Simulation summary

LDA predicts that the neutral V(Te) defect (site 3 of 7) in W4STe7 (P3m1) (pure-element reservoirs, 36-atom supercell) (remark: doubtful: it includes the strain energy of another functional's geometry) has a formation energy of 3.04 eV.

SG4 predicts that a neutral N vacancy (site 2 of 3) in Hf3CN2 (P4/mmm) (48-atom cell, from the pure elements) (remark: doubtful: it includes the strain energy of another functional's geometry) has a formation energy of 3.43 eV.

HSE06 predicts that the neutral Si(i) defect in Ge11SiC4 (Pm) (pure-element reservoirs, 48-atom supercell) (remark: doubtful: it includes the strain energy of another functional's geometry) has a formation energy of 3.18 eV.

N12 predicts that the neutral V(S) defect (next to 3 Hg and 1 Zn) in ZnHgSSe (Pm) (pure-element reservoirs, 32-atom supercell) (remark: doubtful: it includes the strain energy of another functional's geometry) has a formation energy of 1.34 eV.

r2SCAN predicts that the neutral In(Au) defect (site 4 of 4) in In2CuAu9 (P4/mmm) (pure-element reservoirs, 24-atom supercell) (remark: doubtful) has a formation energy of -0.03 eV.

r2SCAN gives the neutral V(Co) defect (site 2 of 2) in NiCo6Ir (P-6m2) (pure-element reservoirs, 24-atom supercell) a formation energy of 1.90 eV.

PBEsol gives the neutral Mg(Pt) defect in Al5PtMg (P4/mmm) (pure-element reservoirs, 28-atom supercell) a formation energy of 4.30 eV.

optB86b-vdW gives the neutral Vac(Mg) defect (site 1 of 3) in FeVMg6O8 (P4/mmm) (pure-element reservoirs, 32-atom supercell) (remark: doubtful: it includes the strain energy of another functional's geometry) a formation energy of 2.32 eV.

HSE06 predicts that the neutral La(i) defect in IrLa6Te2 (P31m) (pure-element reservoirs, 27-atom supercell) (remark: doubtful: it includes the strain energy of another functional's geometry) has a formation energy of 2.59 eV.

HSE06 predicts that the neutral As(Ni) defect (10-fold site) in Ni5TiAs (P4/mmm) (pure-element reservoirs, 28-atom supercell) (remark: doubtful: it includes the strain energy of another functional's geometry) has a formation energy of 1.52 eV.

r2SCAN gives the neutral Vac(O) defect (site 1 of 4) in V2MgP2O10 (C2/m) (pure-element reservoirs, 30-atom supercell) a formation energy of 3.97 eV.

HSE06 gives the neutral V(P) defect (site 6 of 6) in Ga7P6As (Cm) (pure-element reservoirs, 28-atom supercell) (remark: doubtful: it includes the strain energy of another functional's geometry) a formation energy of 3.76 eV.

r2SCAN predicts that a neutral Ga-on-Mg antisite in Mg4LaGa3 (P4/mmm) (32-atom cell, from the pure elements) has a formation energy of -0.06 eV.

vdW-DF-cx gives a neutral Ta-on-Hf antisite (site 1 of 3) in Hf5TaRu6 (Immm) (24-atom cell, from the pure elements) (remark: doubtful: it includes the strain energy of another functional's geometry) a formation energy of 1.14 eV.

HSE06 gives the neutral V(K) defect (site 1 of 2) in TcKCl3 (Cc) (pure-element reservoirs, 40-atom supercell) (remark: doubtful: it includes the strain energy of another functional's geometry) a formation energy of 3.48 eV.

HSE06+D3(BJ) predicts that the neutral V(Pt) defect (site 2 of 2) in Pt2Ti2SSe7 (P3m1) (pure-element reservoirs, 36-atom supercell) (remark: doubtful: it includes the strain energy of another functional's geometry) has a formation energy of 3.85 eV.

vdW-DF-C09 gives the neutral V(In) defect in In2ScN3 (Immm) (pure-element reservoirs, 30-atom supercell) (remark: doubtful: it includes the strain energy of another functional's geometry) a formation energy of 4.59 eV.

r2SCAN gives a neutral Ge vacancy (next to 2 Ge and 2 Si) in Ge3Si2 (I41/amd) (30-atom cell, Si-rich) (remark: doubtful: a label or description may not fit the structure that was computed) a formation energy of 3.10 eV.

HSE06 gives the neutral Li(i) defect in In4ZnCdO8 (C2/m) (pure-element reservoirs, 28-atom supercell) (remark: doubtful: it includes the strain energy of another functional's geometry) a formation energy of -0.57 eV.

PBEsol predicts that the neutral V(Ni) defect (next to 8 Al, 4 Ni and 2 Ru) in Al3Ni2Ru3Ti2 (P4mm) (pure-element reservoirs, 40-atom supercell) has a formation energy of 1.73 eV.

r2SCAN predicts that the neutral V(K) defect in AgKRbP (P21/m) (pure-element reservoirs, 32-atom supercell) has a formation energy of 1.51 eV.

r2SCAN+D3(BJ) predicts that the neutral In(Mg) defect (site 2 of 2) in In6Mg6Sr (C2/m) (pure-element reservoirs, 26-atom supercell) has a formation energy of 0.15 eV.

HSE06 gives the neutral Hf(Nb) defect in NbTa2HfN4 (P3m1) (pure-element reservoirs, 32-atom supercell) (remark: doubtful: it includes the strain energy of another functional's geometry) a formation energy of -1.10 eV.

r2SCAN gives the neutral V(Ca) defect (site 1 of 2) in In12MgCa3 (P4/mmm) (pure-element reservoirs, 32-atom supercell) (remark: doubtful) a formation energy of 1.95 eV.